Simulation summary

monoclinic CdZn$_{2}$Te$_{3}$ (Cc) (-0.75% biaxial strain in the (001) plane) was studied in DFT-r2SCAN, where its energy relative to the unstrained cell equals 1.010 meV/atom and its mean in-plane stress, positive in tension equals -0.715 GPa.

monoclinic AgAuCl$_{4}$ (C2/c) (+2% biaxial strain in the (001) plane) was studied in PET-OMAD-S+D3(BJ) (machine-learned potential), where its energy relative to the unstrained cell equals 1.120 meV/atom and its mean in-plane stress, positive in tension equals 0.381 GPa.

orthorhombic ScGaAl$_{2}$N$_{4}$ (Pmm2) (+1.5% biaxial strain in the (001) plane) was studied in DFT-PBEsol, where its energy relative to the unstrained cell equals 2.948 meV/atom and its mean in-plane stress, positive in tension equals 2.766 GPa.

orthorhombic InGa$_{2}$AlAs$_{4}$ (Amm2) (-3% uniaxial strain along [100], other dimensions held) was studied in r2SCAN-L, where its energy relative to the unstrained cell equals 9.190 meV/atom and its uniaxial stress, positive in tension equals -4.016 GPa.

rhombohedral ScZnAlO$_{4}$ (R3m) (-1.2% uniaxial strain along [0001]) was studied in rigid-ion Morse (force field), where its energy relative to the unstrained cell equals 0.951 meV/atom and its uniaxial stress, positive in tension equals -2.336 GPa.

Within DFT-r2SCAN, rhombohedral HgZn$_{4}$SSe$_{4}$ (R3m) (+1% biaxial strain in the (10-10) plane, other dimensions held) is found to have an energy relative to the unstrained cell of 2.155 meV/atom and a mean in-plane stress, positive in tension of 1.446 GPa.

α-PbO (P4/nmm) (+3% biaxial strain in the (110) plane) was studied in DFT (LDA), where its energy relative to the unstrained cell equals 9.470 meV/atom and its mean in-plane stress, positive in tension equals 2.450 GPa.

Within r2SCAN+D3(BJ), rhombohedral Sr$_{3}$Bi$_{2}$Se$_{6}$ (R$\bar{3}$m) (-1% uniaxial strain along [1-100]) is found to have an energy relative to the unstrained cell of 0.577 meV/atom and a uniaxial stress, positive in tension of -0.619 GPa.

Within DFT-r2SCAN, MgAgAs-type TiPtGe (+2% uniaxial strain along [111]) is found to have an energy relative to the unstrained cell of 4.692 meV/atom and a uniaxial stress, positive in tension of 4.374 GPa.

Li2ClI (I-42d) (+3% biaxial strain in the (001) plane) was studied in DFT-PBEsol, where its energy relative to the unstrained cell equals 2.054 meV/atom and its mean in-plane stress, positive in tension equals 0.406 GPa.

monoclinic VBiO$_{5}$ (C2/c) (+1.5% biaxial strain in the (001) plane, other dimensions held) was studied in DFT-r2SCAN, where its energy relative to the unstrained cell equals 2.590 meV/atom and its mean in-plane stress, positive in tension equals 1.740 GPa.

Sr3Sc2O6 (I4/mmm) (-1.2% biaxial strain in the (001) plane) was studied in DFT-r2SCAN, where its energy relative to the unstrained cell equals 3.339 meV/atom and its mean in-plane stress, positive in tension equals -3.014 GPa.

Within DFT-PBEsol, BaZrF6 (Cmme) (+3% biaxial strain in the (001) plane, other dimensions held) is found to have an energy relative to the unstrained cell of 14.85 meV/atom and a mean in-plane stress, positive in tension of 4.954 GPa.

Within CHGNet 0.3.0 (machine-learned potential), rhombohedral InGaPAs (R3m) (-3% biaxial strain in the (0001) plane) is found to have an energy relative to the unstrained cell of 6.663 meV/atom and a mean in-plane stress, positive in tension of -1.560 GPa.

orthorhombic SiC (Cmmm) (-0.8% biaxial strain in the (001) plane) was studied in rev-vdW-DF2, where its energy relative to the unstrained cell equals 1.680 meV/atom and its mean in-plane stress, positive in tension equals -2.273 GPa.

trigonal InGa$_{3}$Te$_{3}$S (P3m1) (+2% biaxial strain in the (0001) plane, other dimensions held) was studied in r2SCAN+D3(BJ), where its energy relative to the unstrained cell equals 7.154 meV/atom and its mean in-plane stress, positive in tension equals 1.859 GPa.

orthorhombic GeAsSe (Pnna) (+2.25% uniaxial strain along [010]) was studied in r2SCAN+D3(BJ), where its energy relative to the unstrained cell equals 2.138 meV/atom and its uniaxial stress, positive in tension equals 1.208 GPa.

Within r2SCAN+rVV10, chalcostibite CuSbS$_{2}$ (Pnma) (+1% uniaxial strain along [001], other dimensions held) is found to have an energy relative to the unstrained cell of 0.498 meV/atom and a uniaxial stress, positive in tension of 0.761 GPa.

Within PET-MAD-S 1.6 (machine-learned potential), rhombohedral MgCdHg$_{3}$S$_{5}$ (R3m) (-1.5% biaxial strain in the (10-10) plane) is found to have an energy relative to the unstrained cell of 2.121 meV/atom and a mean in-plane stress, positive in tension of -0.940 GPa.

Within rVV10, NiO2 (P63mc) (+1.5% biaxial strain in the (0001) plane, other dimensions held) (remark: doubtful: it relaxed to a cell whose proportions differ from the given one's by over 8%) is found to have an energy relative to the unstrained cell of 5.774 meV/atom and a mean in-plane stress, positive in tension of 5.959 GPa.

monoclinic Sn$_{2}$Ge$_{2}$SSe$_{3}$ (Pm) (+1% biaxial strain in the (001) plane) was studied in rVV10, where its energy relative to the unstrained cell equals 1.231 meV/atom and its mean in-plane stress, positive in tension equals 0.737 GPa.

Within PET-OMat-S (machine-learned potential), trigonal Y$_{3}$AsTe$_{2}$ (P$\bar{3}$m1) (+0.75% biaxial strain in the (0001) plane) is found to have an energy relative to the unstrained cell of 0.591 meV/atom and a mean in-plane stress, positive in tension of 0.450 GPa.

Within r2SCAN+D3(BJ), Ge3N4 (P31c) (-1.2% uniaxial strain along [11-20]) is found to have an energy relative to the unstrained cell of 1.432 meV/atom and a uniaxial stress, positive in tension of -3.058 GPa.

Within r2SCAN+D4, monoclinic KAgO$_{2}$ (C2/c) (+1% biaxial strain in the (001) plane) is found to have an energy relative to the unstrained cell of 0.644 meV/atom and a mean in-plane stress, positive in tension of 0.526 GPa.

cubic FeSi (Pm$\bar{3}$m) (+2% biaxial strain in the (111) plane, other dimensions held) was studied in PET-MAD-S 1.6 (machine-learned potential), where its energy relative to the unstrained cell equals 13.10 meV/atom and its mean in-plane stress, positive in tension equals 9.850 GPa.

cubic CdSe (F$\bar{4}$3m) (+3% uniaxial strain along [111], other dimensions held) was studied in DFT-r2SCAN, where its energy relative to the unstrained cell equals 5.886 meV/atom and its uniaxial stress, positive in tension equals 2.398 GPa.

Within optB88-vdW, tetragonal ZnSiSb$_{2}$ (I$\bar{4}$2d) (+1% biaxial strain in the (100) plane, other dimensions held) is found to have an energy relative to the unstrained cell of 1.889 meV/atom and a mean in-plane stress, positive in tension of 1.086 GPa.

orthorhombic SnO (Pmn2$_{1}$) (+2.4% shear strain between [100] and [001]) was studied in DFT (LDA), where its energy relative to the unstrained cell equals 0.786 meV/atom and its shear stress equals 0.608 GPa.

Within DFT-PBEsol, InGa5Sb6 (P3m1) (-3% biaxial strain in the (10-10) plane, other dimensions held) is found to have an energy relative to the unstrained cell of 20.98 meV/atom and a mean in-plane stress, positive in tension of -4.058 GPa.

Within r2SCAN+SOC, tetragonal LuScAs$_{2}$O$_{8}$ (I$\bar{4}$m2) (+1.5% shear strain between [001] and [100]) is found to have an energy relative to the unstrained cell of 0.674 meV/atom and a shear stress of 1.192 GPa.

tetragonal PbTa$_{2}$O$_{6}$ (P4/mmm) (+2.25% uniaxial strain along [001]) was studied in r2SCAN+rVV10, where its energy relative to the unstrained cell equals 6.518 meV/atom and its uniaxial stress, positive in tension equals 6.405 GPa.

Within r2SCAN-L, hexagonal K$_{2}$NaBi (P6$_{3}$/mmc) (-3% biaxial strain in the (0001) plane) is found to have an energy relative to the unstrained cell of 8.332 meV/atom and a mean in-plane stress, positive in tension of -1.175 GPa.